Compound & Symmetry & Case & Method & Remark & Result \\
\hline
clean α-Al2O3(0001) & - & surface Al atom (bonded to 3 O, and to F of the adsorbate; 0.3 Å above the adsorbate-free surface's top heavy atom; one of 3 alike) beside intact adsorbed TiF4, coverage 0.73 per nm² & PBEsol ΔSCF on r²SCAN+rVV10 geometries & its lab check passed, but had no case like this; partly dissociated, with a bond stretched by over 18%; its calibration, in a metal, may not carry over & BE(Al 2p3/2) relative to E_vac of the surface prior to adsorption (single-line experimental calibration) 78.99 eV \\
defect complex of Sn_In and F near the interface of amorphous HfO2 on amorphous In2O3 & - & 3.0 Å into the amorphous In2O3 from interface 1 & TASK & one site in one model; the glass itself may hold the carrier; involves a charge at which the stack's own anions bond to each other; the same calculation in HSE06 missed its lab check & thermodynamic transition level ε(+2/0) relative to the valence band maximum of amorphous In2O3 0.04 eV \\
unsaturated bond on a Si atom bonded to three C atoms, close to the interface of Al2O3 on 4H-SiC(0001) & - & 0.8 Å into the 4H-SiC from interface 1, the Si face, (0001), of 4H-SiC against Al2O3, total charge 0, reaction: Si-H → H in one of that atom's back bonds & r2SCAN & one path at one site in one model; the same calculation in HSE06 missed its lab check & forward barrier height 3.32 eV; Ea,rev 0.14 eV; reaction energy (negative = exothermic) 3.17 eV \\
YAG (Y3Al5O12) & Ia-3d & rhodium on the yttrium site & HSE06 & - & emission linewidth at room temperature for electron capture by the 0 charge state 0.81 eV \\
Zn diffusion along the Σ9 (114)[1-10] STGB in bcc Mo & - & - & r2SCAN & this method missed its lab check & energy penalty for substitutional occupancy by Zn relative to its most stable state there 0.00 eV; energy of the Zn_Mo–V_Mo pair relative to the most stable Zn state there 1.55 eV; relative stability of the Zn interstitial/interstitialcy (energy above the lowest-energy Zn state there) 1.11 eV \\
amorphous In-Zn mixed oxide with a molar In-to-Zn ratio of 2:1 & - & In atom (bonded to 6 O; 3.83 Å from the defect) at an O vacancy (charge +2; the missing O was bonded to 1 In and 3 Zn; nearest metals Zn at 1.9 Å, Zn at 2.3 Å, Zn at 2.4 Å, In at 2.5 Å and In at 3.3 Å) & r2SCAN & not checked against measurements; a learned potential made the glass; without the cell's charged background, about 0.2 eV higher per unit of positive charge; with the core hole its sign may differ & initial-state In 1s core-level shift (CLS) from the mean In binding energy in the defect-free film 0.66 eV; defect-induced initial-state shift in the In 1s binding energy of the same atom 0.30 eV \\
GaAs & F-43m & O_i at the As core of the vacancy-type Frank partial, Burgers vector 1/3⟨111⟩, line along ⟨110⟩, fault plane (111), lowest core structure found, one defect per 16.0 Å of line & r2SCAN & - & distance between oxygen and its closest atom in the bulk, charge 0 1.75 angstrom; Lowdin charge of O, bulk defect in charge state 0 -0.73 e; ΔV_rel (bulk, q = 0) 13.2 Å³ \\
HfO2(-111) (monoclinic, hydroxylated, 2.3 terminal OH nm⁻² + 2.3 bridging OH nm⁻²) & - & surface Hf atom (bonded to 6 O, and to Cl of the adsorbate; 1.8 Å below the adsorbate-free surface's top heavy atom; one of 2 alike) beside intact adsorbed GaCl3, coverage 0.76 per nm² & PBEsol ΔSCF on r²SCAN+rVV10 geometries & its lab check passed, but had no case like this; less sure for a transition metal in a compound & Hf 4f7/2 CLS relative to the substrate component 0.07 eV \\